{"compound": "native oxide of molybdenum, modeled as amorphous MoO3 with 4.1 OH per nm²", "system": "reaction MoO2(acac)2 → MoO2(acac)* + acac* (with further changes of bonds; MoO2(acac)2 = bis(acetylacetonato)dioxomolybdenum), surface cell area 1.46 nm²", "method": "r²SCAN+rVV10", "remark": "crowded by its periodic images; one patch of a glass that a learned potential made; other bonds change too", "length of the new Mo-O bond in the product (shorter of two) [Å]": 1.93, "length of the new Mo-O bond in the product (longer of two) [Å]": 1.93}
{"compound": "gaseous Ti(C5Me5)(OMe)⁻", "system": "doublet, anion of: methoxo(pentamethylcyclopentadienyl)titanium", "method": "B2GP-PLYP-D3(BJ)//ωB97X-D3(BJ)", "remark": "a ground state's spin is unsure; spin-contaminated; an electronic state is unsure; more diffuse functions might bind the anion more", "electronic energy of the quartet relative to the doublet [eV]": 0.08}
{"compound": "corundum (Al2O3)", "system": "substitutional Si on the Al site next to an O vacancy, charge -2, spin 1/2, about C1 symmetry, nucleus: Al with 5 O at 1.88 to 2.06 Å, 2.29 Å from the atom with the most spin", "method": "r²SCAN on HSE06 geometries", "remark": "the isotropic part lacks core polarization", "isotropic ²⁷Al hyperfine coupling a [MHz]": 14.9, "axial ²⁷Al hyperfine coupling b (A∥ = a + 2b) [MHz]": 3.70}
{"compound": "adsorbate-free Ru(0001)", "system": "surface Ru atom (bonded to 9 Ru, and to Cl of the adsorbate; level with the adsorbate-free surface's top heavy atom; one of 5 alike) beside the adsorbed product of the step TaCl5 → TaCl4* + Cl*, 0.99 nm⁻² coverage", "method": "RPBE ΔSCF on r²SCAN+rVV10 geometries", "remark": "its lab check passed, but had no case like this; the product may have lower forms", "core-level Ru 3d5/2 binding energy (from the Fermi level, calibrated to one measured line) [eV]": 279.75, "core-level Ru 3d5/2 binding-energy shift (relative to the substrate's own line) [eV]": -0.25}
{"compound": "clean Mo(110) vs. amorphous TiO2 with 4.1 OH/nm²", "system": "initial uptake of tetrakis(dimethylamido)molybdenum with no inhibitor, precursor partial pressure 10 Pa", "method": "transition-state theory on r²SCAN+rVV10 (no better than guessing on published processes)", "remark": "this method missed its lab check on sticking probabilities; first steps on ideal surfaces, not a film's selectivity; one patch of a glass that a learned potential made; this approach missed its lab check on selectivity; uptake on Mo(110) may be too high; uptake on TiO2 may be too high", "log10 of the uptake rate on Mo(110) over that on TiO2 (150 °C)": 0.0, "log10 of the uptake rate on Mo(110) over that on TiO2 (250 °C)": 0.0, "log10 of the uptake rate on Mo(110) over that on TiO2 (350 °C)": 0.0}
{"compound": "a-SiO2 with a surface OH coverage of 4.1 per nm²", "system": "reaction O-[C6H15Si]* + Ru(EtCp)2 → O-Ru(EtCp)* + [C6H15Si]EtCp (Ru(EtCp)2 = bis(ethylcyclopentadienyl)ruthenium) at a full inhibitor layer of butyl(dimethylamino)dimethylsilane (bound by SiMe2(nBu)(NMe2) + H* → SiC6H15* + C2H7N; 2.1 per nm²), less one molecule per cell,, surface cell area 1.45 nm²", "method": "HSE06-D3(BJ)//r²SCAN+rVV10", "remark": "not checked against measurements; one patch of a glass that a learned potential made; the slab has a lower form", "reaction energy (from the separated reactants to the adsorbed products) [eV]": 2.57, "reaction energy (from the separated reactants to the separated products) [eV]": 3.57}
{"compound": "Cl-for-O substitution in amorphous In-Zn oxide with 1 In to every 2 Zn", "system": "first shell of the O site before the defect is introduced: Zn at 1.88 Å, In at 2.03 and 2.05 Å", "method": "r2SCAN", "remark": "a learned potential made the glass; not checked against measurements; one site in one model; includes a lasting rearrangement of the glass", "reaction energy of filling the O vacancy (negative if favourable) (from ½Cl2, charge 0 when empty and +1 when filled, Fermi level at the conduction band minimum) [eV]": -1.85, "reaction energy of filling the O vacancy (negative if favourable) (from ½Cl2, charge +2 when empty and +1 when filled, Fermi level at the conduction band minimum) [eV]": -2.50}
{"compound": "wurtzite GaN with Y on 16.7% of the cation sites", "system": "(0001) film at 0% biaxial strain, one quasi-random Ga40Y8N48 cell, uniform polarization reversal through the layered hexagonal structure", "method": "r2SCAN", "remark": "the same calculation in r2SCAN+rVV10 missed its lab check; real films switch at far lower fields", "intrinsic coercive field from the path's steepest slope (forward) [MV/cm]": 36.4, "intrinsic coercive field from the path's steepest slope (backward) [MV/cm]": 36.5}
{"compound": "gaseous B(CH2tBu)Cl2", "system": "name: dichloro(neopentyl)borane", "method": "binary-encounter-Bethe (BEB) theory on Hartree-Fock orbitals with an ωB97M-V threshold", "remark": "not checked against measurements", "total electron-impact ionization cross section at 100 eV [Å²]": 19.8, "total electron-impact ionization cross section at 200 eV [Å²]": 15.6, "total electron-impact ionization cross section at 500 eV [Å²]": 9.10, "total electron-impact ionization cross section at 1000 eV [Å²]": 5.50}
{"compound": "wurtzite Al0.67Sc0.33N with Ca on 6.25% of the cation sites and compensating vacancies on 2.08% of the N sites", "system": "0 GPa, Al29Sc16Ca3N47 quasirandom supercell, single configuration", "method": "LDA", "longitudinal sound speed along c at open circuit [km/s]": 8.44}
{"compound": "zincblende SiGe", "system": "Zn interstitial, an ordered alloy, charge 0, atom: Zn with 4 Si at 2.47 Å and 6 Ge at 2.82 to 2.84 Å, part of the defect", "method": "PBEsol ΔSCF on r²SCAN geometries", "remark": "such values missed their lab check, which had only other elements; one k-point can split like atoms by about 0.3 eV", "core-level Zn 2p binding-energy shift (relative to Zn on Si's site at charge -2) [eV]": 1.30}
{"compound": "[CoCl2(H2O)4]⁺/⁰ couple in water", "method": "r²SCAN-D4/SMD//B3LYP-D4 with 12 explicit outer waters", "remark": "the method's mean absolute error on like measurements is 0.30 V", "standard reduction potential vs SHE [V]": 1.08}
{"compound": "amorphous InGaZnO4 (a-InGaZnO4)", "system": "O atom (bonded to 3 Ga; to 3 Ga and 1 Zn without the defect; 1.96 Å from the defect) at an O vacancy (charge +2; the missing O was bonded to 1 In, 1 Ga and 1 Zn; nearest metals Zn at 2.0 Å, Ga at 2.3 Å, In at 2.5 Å, Ga at 3.1 Å and Ga at 3.3 Å)", "method": "r2SCAN", "remark": "such values missed their lab check; a learned potential made the glass", "quadrupole coupling C_Q of ¹⁷O [MHz]": 3.58, "field-gradient asymmetry η": 0.26}
{"compound": "the reaction CH2N* → HCN* + H* on Si-terminated PtSi(011) (axes b < a < c)", "method": "rev-vdW-DF2", "remark": "this method missed its lab check", "activation barrier from the adsorbed reactant [eV]": 1.08}
{"compound": "gas-phase reaction Al(CH3CH(CH3)O)(CH3)2 → Al(CH3CHO)(CH3)2 + CH3", "method": "optB88-vdW//PBE0-D3(BJ)", "remark": "not checked against measurements", "reaction enthalpy at 298 K [kJ/mol]": 336.0}
{"compound": "bare Cu(110)", "system": "reaction H2 → H* + H*, 1.08 nm² cell", "method": "r²SCAN+rVV10", "remark": "this method missed its lab check on barriers", "activation barrier (from the adsorbed state) [eV]": 0.45, "transition-state energy (relative to the separated reactants) [eV]": 0.28}
{"compound": "thermal ALD of CuAl2 on Al-terminated θ-CuAl2(001) from [Cu(iPr-amd)]2, then Al(CH3CH(CH2)CH3)3", "system": "doses: 10 Pa for 2 s then 100 Pa for 10 s, with 5 s purges, iPr-amd: N,N'-diisopropylacetamidinate", "method": "a mean-field microkinetic model on RPBE//rev-vdW-DF2 (worse than guessing on published processes)", "remark": "this model missed its lab check; the precursor already loosens a ligand as it lands; the model has no sink for the precursor's carbon, so any that stays limits growth; saturation is unsure, as dense layers rebuild the surface; no growth of CuAl2, with solid AlN favoured; that may be false, as this functional puts deposition too far uphill; not yet steady", "net Cu growth per cycle (300 °C) [atoms/nm²]": 0.020, "net Al growth per cycle (400 °C) [atoms/nm²]": 0.00, "net Cu growth per cycle (400 °C) [atoms/nm²]": 0.00}
{"compound": "thermal ALD of Rh on Rh(211) from Rh(acac)(CO)2, then SiH4", "system": "doses: 10 Pa for 2 s then 100 Pa for 10 s, with 5 s purges, acac: acetylacetonate", "method": "a mean-field microkinetic model on RPBE//rev-vdW-DF2 (worse than guessing on published processes)", "remark": "this model missed its lab check; every site acts as a step edge in the model; the precursor already loosens a ligand as it lands; the model has no sink for the precursor's carbon, so any that stays limits growth; saturation is unsure, as dense layers rebuild the surface; no growth of Rh, with solid Rh3Si4 favoured; that may be false, as this functional puts deposition too far uphill", "net Rh growth per cycle (100 °C) [atoms/nm²]": 0.00, "net Rh growth per cycle (200 °C) [atoms/nm²]": 0.00, "net Rh growth per cycle (300 °C) [atoms/nm²]": 0.00}
{"compound": "amorphous Ga-Zn oxide (Ga:Zn = 1:2)", "system": "Zn atom (neighbours O at 1.90, 1.91, 2.04 and 2.06 Å; nearest metal Zn at 2.65 Å; 3.97 Å from the defect) at an O vacancy holding one H (charge 0; as H on metal; the missing O was bonded to 2 Ga and 2 Zn; nearest metals Ga at 1.8 Å, Zn at 2.6 Å, Zn at 2.8 Å, Zn at 3.3 Å and Ga at 3.4 Å)", "method": "HSE06 on r²SCAN geometries", "remark": "not checked against measurements; a learned potential made the glass; the isotropic part lacks core polarization; this form is never the stable one in HSE06", "isotropic ⁶⁷Zn hyperfine coupling [MHz]": 6.0, "principal ⁶⁷Zn hyperfine value (smallest in size) [MHz]": 5.4, "principal ⁶⁷Zn hyperfine value (middle in size) [MHz]": 5.5, "principal ⁶⁷Zn hyperfine value (largest in size) [MHz]": 7.1}
{"compound": "clean TiN(100) surface", "system": "reaction RuCp2 → C10H9Ru* + H* (by C-H scission, on the surface's metal atoms; RuCp2 = bis(cyclopentadienyl)ruthenium) at a full inhibitor layer of bis(dimethylamino)dimethylsilane (bound by SiMe2(NMe2)2 → SiC4H12N* + C2H6N*; 1.1 per nm²), surface cell area 1.78 nm²", "method": "r²SCAN+rVV10", "remark": "not checked against measurements; its electronic state is in doubt", "activation barrier (from the adsorbed state) [eV]": 1.82}
{"compound": "the gas-phase dissociative ionization e⁻ + GeMe2(iPr) → GeMe(iPr) + CH3⁺ + 2 e⁻", "method": "B2GP-PLYP-D3(BJ)//ωB97X-D3(BJ)", "remark": "not checked against measurements", "thermochemical threshold energy at 0 K [eV]": 11.87}
{"compound": "P_Si at a Si dangling-bond site backed by three Si atoms near the Si(001)/HfO2 interface", "system": "0.7 Å deep in Si, interface 2, bottom Si(001)/HfO2 interface", "method": "HISS", "remark": "one site in one model; not checked against measurements", "passivation reaction energy (negative if exothermic) exchanging atoms with black P and Si (Fermi level at mid-gap of Si) [eV]": -1.29}
{"compound": "SiCl2CH3 adsorbate on IrSi(011) with Si termination, indexed with axes b < a < c", "method": "rev-vdW-DF2", "remark": "this method missed its lab check", "formation energy (against CH4(g), SiH4(g), HCl(g) and H2(g)) [eV]": -3.08}
{"compound": "the gas-phase dissociation InF2(NH2) → InF2 + NH2", "method": "B2GP-PLYP-D3(BJ)//ωB97X-D3(BJ)", "remark": "not checked against measurements", "bond dissociation energy at 0 K [eV]": 2.86}
{"compound": "Ge4Se3S", "space_group": "P-1", "system": "C interstitial, atomically ordered alloy", "method": "DD-RSH-CAM", "remark": "a lower state may be missing; a charge may not be stable; a further charge may be stable; this method missed its lab check", "highest stable charge [e]": 2}
{"compound": "neutral Rb atom interacting with a neutral Cd atom in vacuum", "system": "lowest-energy electronic solution found, head-on encounter, energy as E_CM", "method": "scalar-relativistic LDA", "remark": "not checked against measurements", "distance of closest approach (at 1000 eV) [Å]": 0.676, "distance of closest approach (at 3000 eV) [Å]": 0.4764}
{"compound": "amorphous Ir65C35", "system": "melt-quenched", "method": "LDA on PBEsol geometries", "remark": "some light atoms bonded to each other; a learned potential made the glass", "density of states at the Fermi level [states/(eV atom)]": 0.58}
{"compound": "interface-adjacent O vacancy in the SiO2/4H-SiC(11-20) heterostructure", "system": "layer: amorphous SiO2, distance from interface 2: 0.6 Å, bonded atoms: 1 C + 1 Si", "method": "HSE06", "remark": "one site in one model; this method missed its lab check", "transition level above valence band of 4H-SiC (+1/0) [eV]": 1.10, "transition level below conduction band of 4H-SiC (+1/0) [eV]": 2.04, "transition level above valence band of amorphous SiO2 (+1/0) [eV]": 3.21, "transition level below conduction band of amorphous SiO2 (+1/0) [eV]": 4.26}
{"compound": "beta-Si3N4", "space_group": "P63/m", "system": "B on Si's site next to interstitial H, charge -1, spin 1/2, about C1 symmetry, nucleus: Si with 4 N at 1.73 to 1.74 Å, 2.79 Å from the atom with the most spin", "method": "HSE06", "remark": "this charge is never the stable one", "net spin on the atom (in its Voronoi cell) [electrons]": -0.001, "net p spin on the atom (in its PAW sphere) [electrons]": -0.001}
{"compound": "the aqueous reaction CH3C(O)OOH + SiHF2(SiH3) → CH3COOH + SiF2(OH)(SiH3)", "system": "undissociated molecules at 1 mol/L in pure water, no explicit solvent", "method": "ωB97M-V/C-PCM//B3LYP-D4", "remark": "checked against only a few measurements", "Gibbs energy of reaction at 25 °C [kJ/mol]": -454.2}
{"compound": "MgZn2-type Re2Zr", "system": "r²SCAN geometry", "method": "HSE06 + Boltzmann transport with a constant mean free path", "remark": "the same calculation in r2SCAN missed its lab check", "ordinary weak-field Hall coefficient at 295 K (negative if electron-like) (field along a) [×10⁻¹⁰ m³/C]": -0.827, "ordinary weak-field Hall coefficient at 295 K (negative if electron-like) (field along c) [×10⁻¹⁰ m³/C]": 3.54, "ordinary weak-field Hall coefficient at 295 K (negative if electron-like) (averaged over directions) [×10⁻¹⁰ m³/C]": 0.630}
{"compound": "CHNH(ads) → CNH(ads) + H(ads) on Si-terminated CoSi2(111)", "method": "r²SCAN+rVV10//rev-vdW-DF2", "remark": "the same calculation in rev-vdW-DF2 missed its lab check; the barrier may be too low, as DFT didn't follow the whole path", "activation barrier from the adsorbed reactant [eV]": 1.42}